Calculated properties

According to an optimally tuned hybrid (PBE-based, with a spin-orbit correction), Lu2UO6 [P2/c] has a theoretical excess of the least direct gap over the band gap, by the optimally tuned hybrid of 0.00 eV.
At the an optimally tuned hybrid (PBE-based, with a spin-orbit correction) level, Rb2Te3 [Pnma] shows a theoretical excess of the least direct gap over the band gap, by the optimally tuned hybrid of 0.15 eV.
According to an optimally tuned hybrid (PBE-based, with a spin-orbit correction), PbSnS3 [Pnma] has a theoretical excess of the least direct gap over the band gap, by the optimally tuned hybrid of 0.04 eV.
According to an optimally tuned hybrid (PBE-based, with a spin-orbit correction), Cu2InBS4 [I-42m] has a theoretical excess of the least direct gap over the band gap, by the optimally tuned hybrid of 0.00 eV.
At the an optimally tuned hybrid (PBE-based, with a spin-orbit correction) level, YInTe3 [Ama2] shows a theoretical excess of the least direct gap over the band gap, by the optimally tuned hybrid of 0.06 eV.
At the an optimally tuned hybrid (PBE-based, with a spin-orbit correction) level, Ca2PbO4 [Pbam] shows a theoretical excess of the least direct gap over the band gap, by the optimally tuned hybrid of 0.26 eV.
At the an optimally tuned hybrid (PBE-based, with a spin-orbit correction) level, HfS3 [P21/m] shows a theoretical excess of the least direct gap over the band gap, by the optimally tuned hybrid of 0.04 eV.
At the an optimally tuned hybrid (PBE-based, with a spin-orbit correction) level, ordered In0.2Al0.8Sb [Imm2] shows a theoretical excess of the least direct gap over the band gap, by the optimally tuned hybrid of 0.23 eV.
According to an optimally tuned hybrid (PBE-based, with a spin-orbit correction), BaCa2O3 [P-3m1] has a theoretical excess of the least direct gap over the band gap, by the optimally tuned hybrid of 0.21 eV.
At the an optimally tuned hybrid (PBE-based) level, B2O3-II shows a theoretical excess of the least direct gap over the band gap, by the optimally tuned hybrid of 0.22 eV, a tuned share of exact exchange at short range of 37.9 % and a spread of the Wannier function that it's tuned on of 0.77 Å².
According to an optimally tuned hybrid (PBE-based, with a spin-orbit correction), defect chalcopyrite CdGa2Se4 [I-4] has a theoretical excess of the least direct gap over the band gap, by the optimally tuned hybrid of 0.00 eV.
According to an optimally tuned hybrid (PBE-based, with a spin-orbit correction), Ca3UO6 [R-3] has a theoretical excess of the least direct gap over the band gap, by the optimally tuned hybrid of 0.00 eV.